compound & symmetry & experiment & functional & remark & result \\
\hline
Fe3MnPt3Ni5 & Pmmm & - & DFT (PBEsol) & - & crystallographic density D$_{x}$ 12.55 g/cm3; average nearest-neighbor distance ⟨d$_{NN}$⟩ 2.506 Å; a-axis lattice constant 3.626 Å; cell length b 3.669 Å; cell parameter along the c axis 10.95 Å; mean bond length between the Mn site and its 12 nearest neighbours 2.680 Å \\
H$_{2}$PbO$_{2}$ & Cm & H2PbO2 (phase not stated): density = 5.69 g/cm³ & DFT (PBEsol) & - & crystallographic density D$_{x}$ 6.874 g/cm3; average nearest-neighbor distance ⟨d$_{NN}$⟩ 1.292 Å; a-axis lattice constant 6.439 Å; cell length b 11.36 Å; cell parameter along the c axis 3.936 Å; conventional unit cell angle β 125.9 degrees \\
CaZrNi$_{6}$B & P4mm & - & DFT (PBEsol) & - & crystallographic density D$_{x}$ 7.338 g/cm3; average nearest-neighbor distance ⟨d$_{NN}$⟩ 2.312 Å; a-axis lattice constant 3.729 Å; cell parameter along the c axis 8.042 Å; mean first-shell distance at the Ni site 2.558 Å \\
HfTa3C4 & Pm-3m & - & DFT (PBEsol) & - & crystallographic density D$_{x}$ 14.26 g/cm3; average nearest-neighbor distance ⟨d$_{NN}$⟩ 2.237 Å; a-axis lattice constant 4.475 Å; mean bond length between the Hf site and its 6 nearest neighbours 2.237 Å \\
hcp elemental chromium & P6$_{3}$/mmc & Cr (bcc, Im-3m): density = 7.2 g/cm³ (293 K) & DFT (PBEsol) & - & crystallographic density D$_{x}$ 7.505 g/cm3; average nearest-neighbor distance ⟨d$_{NN}$⟩ 2.461 Å; a-axis lattice constant 2.461 Å; cell parameter along the c axis 4.387 Å; d$_{min}$(Cr–any atom) 2.461 Å \\
sodium platinum chloride (Na2PtCl6) & #225 & - & DFT (PBEsol) & - & crystallographic density D$_{x}$ 3.530 g/cm3; average nearest-neighbor distance ⟨d$_{NN}$⟩ 2.540 Å; a-axis lattice constant 9.487 Å; mean bond length between the Na site and its 12 nearest neighbours 3.355 Å \\
C$_{3}$Si$_{7}$ & I$\bar{4}$m2 & - & r2SCAN meta-GGA & - & crystallographic density D$_{x}$ 2.627 g/cm3; average nearest-neighbor distance ⟨d$_{NN}$⟩ 2.090 Å; a-axis lattice constant 3.419 Å; cell parameter along the c axis 25.15 Å; mean bond length between the C site and its 4 nearest neighbours 1.921 Å \\
HfTe$_{2}$ (hafnium(IV) telluride) & Fd$\bar{3}$m & - & DFT (PBEsol) & - & crystallographic density D$_{x}$ 8.113 g/cm3; average nearest-neighbor distance ⟨d$_{NN}$⟩ 2.867 Å; a-axis lattice constant 11.24 Å; mean bond length between the Hf site and its 6 nearest neighbours 2.867 Å \\
ScVCl$_{8}$ & P2 & - & PBE+D3(BJ) & - & crystallographic density D$_{x}$ 2.531 g/cm3; average nearest-neighbor distance ⟨d$_{NN}$⟩ 2.282 Å; a-axis lattice constant 5.954 Å; cell length b 7.132 Å; cell parameter along the c axis 6.086 Å; conventional unit cell angle β 105.5 degrees \\
VWO$_{4}$ & I$\bar{4}$m2 & - & r2SCAN meta-GGA & doubtful & crystallographic density D$_{x}$ 8.017 g/cm3 \\
NiAgGa2 & Amm2 & - & DFT (PBE) & - & crystallographic density D$_{x}$ 7.348 g/cm3; average nearest-neighbor distance ⟨d$_{NN}$⟩ 2.516 Å; a-axis lattice constant 4.038 Å; cell length b 2.702 Å; cell parameter along the c axis 12.68 Å; mean bond length between the Ni site and its 8 nearest neighbours 2.517 Å \\
Cu$_{6}$B$_{2}$C$_{3}$O$_{3}$ & Pmm2 & - & DFT (PBE) & - & crystallographic density D$_{x}$ 5.407 g/cm3; average nearest-neighbor distance ⟨d$_{NN}$⟩ 1.720 Å; a-axis lattice constant 2.815 Å; cell length b 5.854 Å; cell parameter along the c axis 9.077 Å; mean first-shell distance at the Cu site 2.207 Å \\